{"compound": "Zr6ON2", "space_group": "Pnnm, orthorhombic", "method": "r2SCAN", "distance between the nearest zirconium and nitrogen atoms [angstrom]": 2.25, "distance between the nearest zirconium and oxygen atoms [angstrom]": 2.27}
{"compound": "intermetallic LiCu2Al", "space_group": "P4/mmm, tetragonal", "method": "r2SCAN", "distance between the nearest copper and aluminum atoms [angstrom]": 2.53, "distance between the nearest lithium and copper atoms [angstrom]": 2.53}